Simulation summary

an O vacancy near the interface of amorphous HfO2 on monolayer WS2, 4.2 Å into the amorphous HfO2 from interface 1, at a site bonded to 3 Hf | HSE06+D3(BJ) (remark: one site in one model; one charge is only metastable; a lower structure may be missing; this method missed its lab check; includes rebonding) | vertical level above valence band of monolayer WS2 (charge +1 to +2) 0.73 eV | ionic relaxation energy in charge state +2 after a vertical transition from charge state +1 1.57 eV | ΔQ (+2/+1) 10.5 amu^½ Å